First-principles data

DFT-r2SCAN run on fluorine incorporated in place of oxygen in the amorphous InGaZnO4 network, at an O site originally bonded to Ga at 1.86 Å, Zn at 1.97 Å, In at 2.21 Å, Fermi level at the conduction band minimum, against ½F2 and ½O2 (remark: a learned potential made the glass; not checked against measurements; one site in one model; in a larger cell the conduction band may take its electrons; includes a lasting rearrangement of the glass) finished: defect formation energy, q = -1 = 1.01 eV
optB88-vdW//rev-vdW-DF2 run on CHCHCHC(CH)CHC adsorbed on Rh(111) (remark: the same calculation in rev-vdW-DF2 missed its lab check) finished: formation energy relative to CH4(g) and H2(g) = 6.88 eV
optB88-vdW//rev-vdW-DF2 run on SiF2CH3 adsorbed on Mo(110) (remark: the same calculation in rev-vdW-DF2 missed its lab check) finished: formation energy w.r.t. CH4(g) + SiH4(g) + HF(g) + H2(g) = -3.70 eV
rev-vdW-DF2 run on adsorbed CH2NH2 on Ru(10-15) (remark: this method missed its lab check) finished: ΔE_f (vs. CH4(g), NH3(g), H2(g)) = -0.31 eV
DFT-HSE06 run on interstitial H in amorphous In-Ga oxide (In:Ga = 1:2), mean over 9 sites with 1 In + 1 Ga around the hydroxyl's O, Fermi level at the conduction band minimum, against ½H2 (remark: a learned potential made the glass; not checked against measurements) finished: defect formation energy, q = +1 = -0.58 eV
rev-vdW-DF2 run on ScBr adsorbed on Al/Sc-terminated Al3Sc(111) precovered with 12.1 N per nm², 1.16 nm² cell (remark: this method missed its lab check on clean surfaces; the surface itself rearranges; the layer rearranges into a higher form than its reference, and a lower one may exist; the layer has a lower arrangement that the search missed; may include a further rebuilding of the surface) finished: formation energy (reference species: Sc(s), HBr(g), H2(g)) = -4.87 eV, adsorption energy penalty vs. the clean surface (positive = weaker binding) = -2.51 eV
HISS run on O at an interstitial site in amorphous In-Ga oxide (In:Ga = 2:1 at. ratio), at a site where it rests at charge 0 as a peroxide ion, with O bonded to In at 2.14 Å, In at 2.15 Å, and O bonded to In at 2.27 Å, In at 2.28 Å, In at 2.63 Å, Fermi level at the conduction band minimum, against ½O2 (remark: a learned potential made the glass; not checked against measurements, and a related check on crystals missed; a single hole may be bound too weakly; one site in one model; a lower form of another sort isn't counted) finished: defect formation energy, q = -1 = 0.34 eV
RPBE//rev-vdW-DF2 run on cyclo-CH2CH2CH2CH2CH adsorbed on Ir(211) (remark: the same calculation in rev-vdW-DF2 missed its lab check) finished: formation energy relative to CH4(g) and H2(g) = 4.54 eV